First-principles data

According to rev-vdW-DF2 with spin-orbit coupling, a 5-layer stack of WS2 in AbA BcB CaC AcA CaC stacking (sites labeled bottom to top, uppercase for anions and lowercase for cations) (remark: not checked against measurements) has a difference in mean electrostatic potential at the atomic sites (layer 2 minus layer 1, counted from the bottom) of -51.7 mV, a difference in mean electrostatic potential at the atomic sites (layer 3 minus layer 2, counted from the bottom) of -60.9 mV, a difference in mean electrostatic potential at the atomic sites (layer 4 minus layer 3, counted from the bottom) of -1.1 mV and a difference in mean electrostatic potential at the atomic sites (layer 5 minus layer 4, counted from the bottom) of -8.2 mV.

According to optB86b-vdW, a 5-layer stack of MoS2 in AbA BcB AbA BcB AbA stacking (sites lettered from the bottom, anions in capitals) (remark: not checked against measurements) has a difference in mean electrostatic potential at the atomic sites (layer 2 minus layer 1, counted from the bottom) of -48.9 mV, a difference in mean electrostatic potential at the atomic sites (layer 3 minus layer 2, counted from the bottom) of 57.0 mV, a difference in mean electrostatic potential at the atomic sites (layer 4 minus layer 3, counted from the bottom) of -57.0 mV and a difference in mean electrostatic potential at the atomic sites (layer 5 minus layer 4, counted from the bottom) of 48.9 mV.